First-principles data

| Crystal | Case | Functional | Remark | Initial-state oxygen 1s core-electron binding energy minus its mean value in the film without defects [eV] | Initial-state O 1s core-level binding energy shift relative to the same atom in the defect-free structure [eV] |
|---|---|---|---|---|---|
| glassy InGaZnO4 | O atom (bonded to 1 In, 1 Ga and 2 Zn; 3.18 Å from the defect) at an O vacancy (charge 0; the missing O was bonded to 1 In and 2 Zn; nearest metals Zn at 1.9 Å, In at 1.9 Å, Zn at 2.3 Å, Ga at 2.8 Å and Ga at 3.0 Å) | DFT (r2SCAN) | not checked against measurements; a learned potential made the glass; with the core hole its sign may differ | 0.71 | 0.17 |